According to ωB97M-V//r2SCAN+rVV10, the etch step HF(g) → F (on 1 Ti) + H (on 1 O), with the surface's Ti-O parted (HF splitting its H-F bond, starting over Ti and O) on bare anatase TiO2(001) (1.28 nm² cell) (remark: not checked against measurements; the surface is metastable, as it has a lower form) has a product energy with respect to the separated reactants of -2.59 eV.

According to RPBE//rev-vdW-DF2, cleavage of the ring–SiH3 bond in cyclo[CH(SiH3)CHCHCHCH]*, giving (Cp)* and SiH3*, on the (110) face of the tetragonal phase of MoSi2 terminated by Mo/Si (remark: not checked against measurements) has an energy change of the surface reaction, each species adsorbed on its own of 0.19 eV.

At the rev-vdW-DF2 level, the reaction SiH2Cl2* → SiH2Cl* + Cl* on Si-terminated IrSi(011) (axes b < a < c) precovered with 19.1 Ir per nm² (1.57 nm² cell) (remark: not checked against measurements; the surface itself rearranges; it may split as it lands; an adsorbed state may be short-lived) shows an energy change of the surface reaction, each species adsorbed on its own of -1.34 eV.

According to rev-vdW-DF2, *H2O → *OH + *H on NiAl(100) (Al-terminated) (remark: not checked against measurements) has an energy change of the surface reaction, each species adsorbed on its own of -1.54 eV.